hydroxylated monoclinic HfO2(-111), with 2.3 terminal OH and 2.3 bridging OH per nm², surface Hf atom (bonded to 6 O, and to Cl of the adsorbate; 2.0 Å below the adsorbate-free surface's top heavy atom) beside reacted SiMe3Cl (split into C3H9Si (on O) and Cl (on Hf)), coverage 0.76 per nm²
functional: PBEsol ΔSCF on r2SCAN+rVV10 geometries
remark: its lab check passed, but had no case like this; its calibration, in a metal, may not carry over; other products may be lower; less sure for a transition metal in a compound
core-level Hf 4f7/2 binding energy (from the vacuum level of the adsorbate-free surface, calibrated to one measured line): 21.05 eV